With OFR2, we obtain for a neutral Pt monovacancy (V$_{\mathrm{Pt}}$) in Co$_2$PtTe$_4$ (#227) (28-atom cell, from the pure elements) (remark: doubtful: it includes the strain energy of another functional's geometry) an energy of formation of 0.62 eV.

With DFT (r2SCAN), we obtain for a neutral Ir vacancy (site 2 of 3) in La2TiIr4Ge3 (P-4m2) (30-atom cell, from the pure elements) an energy of formation of 1.79 eV.